Task: estimate the DFT (PBEsol) result for the (100) surface of Mo6B5 (space group Amm2).
Answer: E_surf 3.54 J/m2